{"compound": "Lu4S4TeSe", "space_group": "C2/m", "method": "MACE-MPA-0+D3(BJ) (machine-learned potential)", "Debye temperature derived from elastic moduli [K]": 240.3}
{"compound": "Pt2Ge", "space_group": "I4/mmm", "method": "GGA-PBEsol", "Debye temperature derived from elastic moduli [K]": 247.9}
{"compound": "Cd2Sn2P3Sb", "space_group": "C2", "method": "PET-OMAD-S (machine-learned potential)", "Debye temperature derived from elastic moduli [K]": 244.7}
{"compound": "CsKAuP", "space_group": "Ama2", "method": "GGA-PBEsol", "Debye temperature derived from elastic moduli [K]": 117.9}
{"compound": "Hf2SSeTe2", "space_group": "Imm2", "method": "GGA-PBEsol", "Debye temperature derived from elastic moduli [K]": 175.4}
{"compound": "Ca3BSbO3", "space_group": "P63/mmc", "method": "GGA-PBEsol", "Debye temperature derived from elastic moduli [K]": 445.1}
{"compound": "MgPb2Sn2Te5", "space_group": "Imm2", "method": "GGA-PBEsol", "Debye temperature derived from elastic moduli [K]": 203.9}
{"compound": "Hf2InN", "space_group": "R-3m", "method": "GGA-PBEsol", "Debye temperature derived from elastic moduli [K]": 342.0}
{"compound": "SrMg4InPd2", "space_group": "Immm", "method": "SevenNet-0 (machine-learned potential)", "Debye temperature derived from elastic moduli [K]": 218.4}
{"compound": "CoAsTe", "space_group": "Pmn2_1", "method": "r2SCAN meta-GGA", "Debye temperature derived from elastic moduli [K]": 404.0}
{"compound": "ZrTi3B4", "space_group": "Pmm2", "method": "GGA-PBEsol", "Debye temperature derived from elastic moduli [K]": 834.4}
{"compound": "Pb3CdSe3Te", "space_group": "R3m", "method": "GGA-PBEsol", "Debye temperature derived from elastic moduli [K]": 181.0}
{"compound": "HfTiNbGa", "space_group": "P4mm", "method": "GGA-PBEsol", "Debye temperature derived from elastic moduli [K]": 291.5}
{"compound": "SrCaO2", "space_group": "R-3m", "method": "GGA-PBEsol", "Debye temperature derived from elastic moduli [K]": 522.0}
{"compound": "Ge7C", "space_group": "Pmm2", "method": "SevenNet-0 (machine-learned potential)", "remark": "doubtful: it relaxed to a cell whose proportions differ from the given one's by over 8%", "Debye temperature derived from elastic moduli [K]": 235.8}
{"compound": "AlAsTe2", "space_group": "R3m", "method": "GGA-PBEsol", "Debye temperature derived from elastic moduli [K]": 215.1}
{"compound": "NbRuSi", "space_group": "P-6m2", "method": "GGA-PBEsol", "Debye temperature derived from elastic moduli [K]": 457.1}
{"compound": "CsNaTe", "space_group": "P-6m2", "method": "vdW-DF3-opt1", "Debye temperature derived from elastic moduli [K]": 142.5}
{"compound": "HfNb3Ru2Zn2", "space_group": "I4mm", "method": "PET-OMAD-S (machine-learned potential)", "Debye temperature derived from elastic moduli [K]": 283.6}
{"compound": "marcasite-type CoSe2", "method": "GGA-PBEsol", "Debye temperature derived from elastic moduli [K]": 381.7, "observed": "CoSe2 (phase not stated): Debye temperature = 345 K (polycrystal, calorimetric)"}
{"compound": "YTl2InCl6", "space_group": "R3", "method": "HSE06 hybrid DFT", "Debye temperature derived from elastic moduli [K]": 102.4}
{"compound": "Ge4Se3S", "space_group": "Cm", "method": "GGA-PBEsol", "Debye temperature derived from elastic moduli [K]": 141.1}
{"compound": "TaPtAl", "space_group": "Imma", "method": "GGA-PBEsol", "Debye temperature derived from elastic moduli [K]": 397.7}
{"compound": "NaLiSnO3", "space_group": "C2", "method": "GGA-PBEsol", "Debye temperature derived from elastic moduli [K]": 358.0}